Simulation summary

At the PET-OMat-S (machine-learned potential) level, bcc iron ([111] axis strained uniaxially by -0.8%) shows an energy relative to the unstrained cell of 0.546 meV/atom and a uniaxial stress, positive in tension of -1.959 GPa.
According to mTASK, strontium stannate (SrSnO<sub>3</sub>) (space group Imma) has an electron effective mass of 0.33 electron masses.
At the GGA-PBEsol level, RbAsCl4 (space group C2) shows a volume of 31.9 Å³ per atom.
At the SevenNet-l3i5 (machine-learned potential) level, Au<sub>2</sub>SrGeTe<sub>4</sub> (space group I222) (remark: doubtful: it relaxed to a cell whose proportions differ from the given one's by over 8%) shows a lowest optical phonon at the zone centre (negative if imaginary) of 13.66 cm⁻¹.